r2SCAN+rVV10 gives triclinic C₄H₆N₄O₈ [No. 2] an energy separation between the two highest valence bands of 0.00 eV. r2SCAN predicts that monoclinic Ca₃Si₈P₁₄ [No. 14] has a DOS effective mass md* of the conduction band of 2.6 m_0, a Nc at 300 K of 1.1e+20 cm⁻³, an energy offset of the second conduction band from the first of 0.00 eV, an effective hole mass of 0.50 m_0, a valence-band density-of-states effective mass of 0.82 m_0 and an effective density of states in the valence band at 300 K of 1.9e+19 cm⁻³. r2SCAN+rVV10 predicts that tetragonal La₅Sb₂NSe [No. 123] has a ρλ along the worst axis of 45.7 ×10⁻¹⁶ Ω m². r2SCAN+rVV10 gives monoclinic Rb₄AuBr₇ [No. 12] a rubidium 4p occupation number per atom of 6.0, a centre of gravity of the occupied Rb 4p states with respect to the Fermi energy of -10.33 eV, a gold 5d occupation number per atom of 9.5, a centre of gravity of the occupied Au 5d states with respect to the Fermi energy of -3.91 eV, a bromine 4p occupation number per atom of 5.5 and a centre of gravity of the occupied Br 4p states with respect to the Fermi energy of -2.33 eV.